First-principles data

Q: What does r²SCAN+rVV10 give for a surface O atom (bonded to H and Si; donating an H bond to O; 0.8 Å below the adsorbate-free surface's top heavy atom) beside reacted MeSO3H (split into CH3O3S (on Si) and H (on O)) on dried amorphous SiO2, with strained, exposed Si and 1.4 free OH per nm² (coverage 0.69 per nm²) (remark: one small patch, and a learned potential made the glass; the surface is metastable, as it has a lower form; other products may be lower)?
A: The internuclear distance of the oxygen-hydrogen bond is 0.96 Å, the internuclear distance of the oxygen-silicon bond is 1.61 Å and the H-bond distance between its own H and the accepting O atom is 2.08 Å.

Q: What does r²SCAN+rVV10 give for an O atom (bonded to H and C, and to Hf of the surface; donating an H bond to O) of intact adsorbed hexafluoroacetylacetone (enol) on amorphous HfO2 surface at a coverage of 6.7 OH per nm² (coverage 0.84 per nm²) (remark: one small patch, and a learned potential made the glass; at best metastable, as a reacted form is lower; a bond of the surface opens)?
A: The internuclear distance of the oxygen-hydrogen bond is 0.99 Å, the internuclear distance of the oxygen-carbon bond is 1.43 Å, the adsorbate–substrate bond distance d(O–Hf) is 2.39 Å, the H-bond distance between its own H and the accepting O atom is 1.78 Å and the height h above the top non-H atom of the adsorbate-free slab is -1.1 Å.

Task: estimate the r²SCAN+rVV10 result for a surface O atom (bonded to H and 2 Al, and to Al of the adsorbate; donating an H bond to O; 0.2 Å above the adsorbate-free surface's top heavy atom) beside the adsorbed product of the step O-SiMe3* + Al2Me6 → O-Al2Me5* + SiMe4 (earlier: SiMe3(NMe2) binds at O-H and loses NMe2 as HNMe2) on hydroxylated α-Al2O3(0001) slab carrying 15.3 bridging OH groups per square nanometer of surface (coverage 0.73 per nm²) (remark: the product may have lower forms).
Answer: internuclear distance of the oxygen-hydrogen bond 0.99 Å, smallest bond length d(O–Al) 1.88 Å, max. O-Al bond distance 2.27 Å, O(surface)-Al(adsorbate) bond distance 1.87 Å and H-bond distance between its own H and the accepting O atom 1.81 Å